Simulation summary

Within r2SCAN+rVV10, single V atom on defective monolayer h-BN (free-standing, 4-atom vacancy: one N and its three first neighbours) (remark: not checked against measurements; the atom falls into the opening, which then holds it; leaving the opening costs more) is found to have a ΔE‡ for passage through the sheet, relative to the landing site of 0.00 eV.
An O atom (bonded to 2 Ga and 2 Zn; 3.72 Å from the defect) at an O vacancy (charge 0; the missing O was bonded to 2 In, 1 Ga and 1 Zn; nearest metals Ga at 1.5 Å, Zn at 2.2 Å, In at 2.3 Å, In at 2.8 Å and Ga at 3.3 Å) in amorphous InGaZnO4 (cooled at 270 K/ps) was studied in r2SCAN (remark: such values missed their lab check; a learned potential made the glass), where its ¹⁷O quadrupolar coupling constant C_Q equals 2.63 MHz and its asymmetry parameter η of the electric field gradient tensor equals 0.77.
Silicon incorporated on the aluminum sublattice in wurtzite AlN (in the growth that favours it most, with chemical potentials relative to the elements of 0 eV for Si and -1.02 eV for Al) was studied in r2SCAN with HSE06 band edges + a hydrogenic model with r2SCAN's band mass (remark: not checked against measurements), where its defect formation energy of the 0 charge state for E_F at the valence band edge equals 2.42 eV.
As on Si's site next to a vacancy of O in α-quartz SiO2 (P3221) (net spin 0 μB at charge +1 and 1 μB at charge 0, in a metastable form at charge 0) was studied in DD-r2SCAN (remark: other motions may carry the capture; one vibration describes it poorly; from an extrapolated curve; such barriers missed their lab check, and real ones can be far lower), where its Marcus barrier for valence-band hole capture by the 0 charge state equals 0.65 eV.
Within CCSD(T)//ωB97X-D3(BJ), the gas-phase dissociative ionization e⁻ + MgH(vinyl) → Mg(vinyl)⁺ + H + 2 e⁻ (remark: not checked against measurements) is found to have a 0 K thermochemical limit for the reaction of 9.67 eV.
Ti_5 on bare Si(100)-p(2×2) featuring buckled surface dimers, no passivation (lowest heaped or upright form) was studied in r2SCAN+rVV10 (remark: an atom lies within the surface), where its r_min(Ti-Ti) within the cluster equals 2.57 Å, its distance to the nearest surface Si atom equals 2.52 Å, its sum of the Bader charges of the cluster atoms equals 4.24 e, its total Hirshfeld spin moment of the cluster equals 2.3 μB and its E_adh, frozen free-cluster reference (positive = bound) equals 15.52 eV.
Within LAK, Ta5N6 (P63/mcm) (r2SCAN structure) is found to have a ρ₀λ product along a (constant mean free path approximation) of 21.4 ×10⁻¹⁶ Ω m², a product of bulk resistivity and electron mean free path for current along c, with constant mean free path of 13.6 ×10⁻¹⁶ Ω m² and a resistivity-mean free path product ρλ in the constant-λ approximation (from the orientationally averaged conductivity) of 18.0 ×10⁻¹⁶ Ω m².
Within rev-vdW-DF2 with HSE06 band edges, phosphorus incorporated on the gallium sublattice in CuAu-ordered Ga0.5Al0.5As (an ordered alloy, with the pure elements as reservoirs) (remark: not checked against measurements) is found to have a formation energy for E_F in the middle of the band gap of 2.34 eV and a thermodynamically stable charge state at E_F = E_VBM + E_g/2 of 1 e.
Within LAK + Boltzmann transport, P-3m1 Pt2Al3(01-12) with a flat, clean surface (151 Å² surface cell) (remark: the same calculation in r2SCAN missed its lab check on pure metals) is found to have a 1 − p, with p the Fuchs specularity parameter (0 for specular reflection) of 0.524, a current-direction-averaged slope of film resistivity versus inverse thickness per surface, thick-film limit of 15.28 μΩ cm nm, a dρ/d(1/t) per surface in the thick-film limit, J ∥ [2-1-10] of 2.64 μΩ cm nm, a dρ/d(1/t) per surface in the thick-film limit, J ∥ [01-1-1] of 28.04 μΩ cm nm, a surface diffuseness 1 − p of the unrelaxed structure (0 = fully specular) of 0.512 and a dρ/d(1/t) per surface in the thick-film limit for specularity parameter p = 0 of 29.14 μΩ cm nm.
interstitial H in non-crystalline Ga2O3 was studied in HSE06 (remark: a learned potential made the glass; the activation energy is too high, to judge by measurements), where its standard deviation over samples of the long-range migration barrier from the deepest site, charge +1 equals 0.14 eV.
MoO2Cl2 adsorbed on a full inhibitor layer of (dimethylamino)trimethylsilane (bound by SiMe3(NMe2) → SiC5H14N* + ½ H2; 2.0 per nm²), less one molecule per cell, on bare molybdenum(110) (1.54 nm² cell) was studied in transition-state theory on optB88-vdW//r2SCAN+rVV10 (remark: not checked against measurements; with estimated vibrations), where its Arrhenius E_des for intact molecular desorption at 400 °C equals 4.95 eV, its log10 k_des (k_des in s⁻¹) for desorption of the intact molecule at 250 °C equals -29.6, its log10 k_des (k_des in s⁻¹) for desorption of the intact molecule at 400 °C equals -18.9 and its log10 k_des (k_des in s⁻¹) for desorption of the intact molecule at 550 °C equals -12.2.
Within rev-vdW-DF2, COH adsorbed on Al-terminated Al3Ta(110) is found to have a net atoms-in-molecules (AIM) charge of the adsorbate of -1.62 e, a work function shift on adsorption at 1 adsorbate per 1.4 nm² of 0.12 eV and a harmonic ν_max of the adsorbate of 3369 cm-1.
polar o-ZrO2 co-doped with cation-site Sc (6.25%) and anion-site F (3.12%) (stress-free, one quasi-random Zr30Sc2O62F2 cell) was studied in r2SCAN+rVV10 (remark: not checked against measurements), where its a lattice parameter equals 5.267 Å, its b lattice parameter equals 5.058 Å and its unit-cell parameter c equals 5.087 Å.
Within B2GP-PLYP-D3(BJ)//ωB97X-D3(BJ), the gas-phase ion-pair formation e⁻ + BMe(OH) → BMe⁺ + OH⁻ + e⁻ (remark: not checked against measurements) is found to have a 0 K thermochemical limit for the reaction of 12.11 eV.
An O atom (bonded to 2 In and 1 Ga at 1.80 to 2.16 Å) in amorphous phase of In-Ga-Zn-O with 2:1:1 cation stoichiometry (defect-free, quenched sample 5) was studied in LAK on r2SCAN geometries (remark: such values missed their lab check; a learned potential made the glass), where its ¹⁷O quadrupolar coupling constant C_Q equals -3.38 MHz.
Within scalar-relativistic MP2, the H–Mo pair (neutral atoms, isolated) (lowest electronic state found, head-on collision, by centre-of-mass energy) (remark: not checked against measurements) is found to have an apsis of the collision at 1 eV of 1.201 Å, an apsis of the collision at 3 eV of 1.112 Å, an apsis of the collision at 10 eV of 0.941 Å, an apsis of the collision at 30 eV of 0.739 Å, an apsis of the collision at 100 eV of 0.519 Å and an apsis of the collision at 300 eV of 0.3382 Å.
Within PBEsol, rock salt GaN with Y on 41.7% of the cation sites (stress-free, one quasi-random Ga28Y20N48 cell) (remark: the same calculation in r2SCAN+rVV10 missed its lab check) is found to have an energy relative to the wurtzite phase of 269.4 meV per formula unit.
gaseous NbMe2 (name: dimethylniobium) was studied in r2SCAN-D4//ωB97X-D3(BJ) (remark: the doublet is spin-contaminated, so the true gap may differ much), where its electronic energy of the S = 1/2 state relative to the S = 3/2 state equals 0.32 eV.
Within r2SCAN+rVV10, one HF molecule in phosphosilicate glass (PSG) with P:Si = 1:8 (Si32P4O74 model) (at one cell's bottleneck, in a ring of 8 Si, 1 P and 9 O atoms, centred 2.24 Å from the nearest atom of the undisturbed glass, closest contact H to O 1.51 Å) (remark: the glass is a bond-switching model) is found to have a length of the activated jump of 5.3 Å, a maximum displacement of any glass atom between the initial and final states of the hop of 0.2 Å, an energy barrier for that single jump from its higher-energy side at coarser settings of 0.34 eV and a single-hop migration barrier from the deeper site (coarser settings) of 0.61 eV.
Within rev-vdW-DF2, ZrCl3 (P63/mcm) (remark: has imaginary modes; open d shells are described poorly without a U) is found to have an energy difference E(C2/m) − E(this phase) of 0.045 eV/atom.
Within CCSD(T)//ωB97X-D3(BJ), the gas-phase ion-pair formation e⁻ + ReO2H → Re(O)H⁺ + O⁻ + e⁻ (remark: not checked against measurements; a ground state's spin is unsure) is found to have a 0 K thermochemical limit for the reaction of 13.86 eV.
GaN (P63mc) (wurtzite structure, in tension along [10-10], other stresses relaxed) was studied in RPBE, where its true stress at 20% elongation equals 25.3 GPa.
Within transition-state theory on ωB97M-V//r2SCAN+rVV10, the reaction O-H* + SiH3(nBu) → O-SiH2(nBu)* + H2 (SiH3(nBu) = butylsilane) on amorphous Al2O3 with 7.2 OH per nm² (1.11 nm² cell, gas at 10 Pa) (remark: not checked against measurements; one patch of a glass that a learned potential made; the slab has a lower form) is found to have a lg(k_des/s⁻¹) for gaseous product desorption, T = 250 °C of 12.9.
Within r2SCAN+rVV10, Ru(EtCp)2 adsorbed on bare bixbyite In2O3(111) (coverage 0.56 per nm², intact) is found to have a shortest adsorbate-surface H(ads)···In(surf) contact (non-bonded) of 2.43 Å, a largest C-C bond length change upon adsorption of 0.013 Å and a largest adsorption-induced change in Ru-C bond length of -0.012 Å.
SiHF3* → SiF3* + H* on the Mo/Si-terminated (110) surface of tetragonal MoSi2 was studied in rev-vdW-DF2 (remark: not checked against measurements), where its Δ_rE for separately adsorbed species equals -0.12 eV.
Within PBEsol, an O vacancy in a stack of amorphous HfO2 between Ru(0001) electrodes (3.3 Å from the electrode's outer plane at interface 2, in the amorphous HfO2, at a site bonded to 3 Hf, 10.5×10¹³ per cm²) (remark: one site in one model; not checked against measurements) is found to have a defect formation energy for electrons exchanged with the electrode Fermi level, with respect to O2 molecules of 4.25 eV, an oxygen scavenging energy of this site, with the O ending as an interstitial in the electrode interior (negative = favorable) of 5.04 eV and an O transfer energy from this site to the nearer interface (negative = favourable) of 1.05 eV.
an O vacancy near the interface of a-Al2O3 on In2O3(001) in the bixbyite (Ia-3) structure (0.1 Å into the amorphous Al2O3 from interface 1, total charge +2, reaction: H in the O vacancy + H on a nearby anion → the vacancy + H2) was studied in HISS (remark: one path at one site in one model; an end point may not be fully relaxed; may include a change elsewhere in the stack; more than one step, with one saddle converged; the path dips below its end; not checked against measurements), where its reverse barrier equals 0.55 eV.
Si3Ge (P-4m2) containing 1.5×10²¹ As atoms/cm³ in place of 12.5% of the Ge atoms (ordered alloy, periodic array of neutral dopants, at the undoped r2SCAN lattice, no spin-orbit coupling) was studied in HSE06 on r2SCAN geometries (remark: this method missed its lab check), where its calculated dopant-induced band-gap change ΔE_g between host-derived band edges equals -0.161 eV.
Within HSE06 + Boltzmann transport with a constant mean free path, YMoC2 (Pnma) (r2SCAN structure, axes b < a < c) (remark: not checked against measurements) is found to have a transverse orbital magnetoresistance Δρ/ρ at Bλ = 100 T nm (averaged over three axes) of 2.2 %, a transverse orbital magnetoresistance Δρ/ρ at Bλ = 1000 T nm (averaged over three axes) of 57 %, an ordinary (orbital) longitudinal magnetoresistance averaged over three axes at a field–mean-free-path product of 100 T nm of 0.99 % and an ordinary (orbital) longitudinal magnetoresistance averaged over three axes at a field–mean-free-path product of 1000 T nm of 19 %.
CH2 adsorbed on bare TiSi2(001), Strukturbericht type C54 (coverage 0.64 per nm², intact) was studied in optB88-vdW (remark: not checked against measurements; the thin slab distorts; the surface is metastable, as it has a lower form), where its E_slab+ads − E_slab − E_ads,free equals -4.64 eV.
the gas-phase dissociative ionization e⁻ + GaH2(OSiMe3) → GaH(OSiMe3) + H⁺ + 2 e⁻ was studied in CCSD(T)//ωB97X-D3(BJ) (remark: not checked against measurements), where its 0 K thermochemical limit for the reaction equals 16.97 eV.
(001)-oriented o-HfO2 (Pca2_1) between two shorted SrVO3(001) electrodes terminated by VO2 planes (8 cation planes thick, cubic perovskite SrVO3 strained to fit the film, abrupt single-domain model, polarization counted from cubic fluorite, planes counted from the interface that the polarization points away from) was studied in r2SCAN+rVV10 (remark: not checked against measurements; the electrode is strained by up to 7.2%; an electrode reconstructed), where its mean cation Bader charge q_Bader in cation plane 7 equals 2.67 e and its mean cation Bader charge q_Bader in cation plane 8 equals 2.64 e.